First-principles data

crystal, system, functional, remark, energy of the final state relative to the neutral passivated site alone and an electron at the conduction edge of Si0.75Ge0.25 [eV]
"unsaturated Si bond (backing atoms Ge, Ge, Si) in the vicinity of the boundary between HfO2/SiO2 and Si0.75Ge0.25(001) constrained to the Si in-plane lattice parameter", "0.6 Å into the Si0.75Ge0.25 from interface 4, the lower (001) face of Si0.75Ge0.25 against SiO2, total charge -1, reaction: Si-H → H in one of that atom's back bonds", hybrid DFT (HSE06), one path at one site in one model; the bonds that change differ from those named; this method missed its lab check, 1.74